{"compound": "amorphous SiO₂ on the (010) surface of β-Ga₂O₃", "system": "mean line of the regular Ga atoms inside the β-Ga2O3 in a stack", "method": "HSE06 ΔSCF", "remark": "one small model of the interface", "difference of the Ga 2p binding energy from that of gaseous GaCl3 (the solid's counted from the valence band maximum of β-Ga2O3, and the gas's from the vacuum level) [eV]": -11.57}
{"compound": "pseudomorphic Al0.25Ga0.75As on GaAs(001)", "system": "mean line of the regular Ga atoms inside the Al0.25Ga0.75As in a stack", "method": "r2SCAN ΔSCF on HSE06 geometries", "remark": "one small model of the interface; the alloy is an ordered stand-in; includes this model's interface dipole", "Ga 2p binding energy measured from the GaAs valence-band maximum minus that of gaseous GaCl₃ measured from the vacuum level [eV]": -9.39}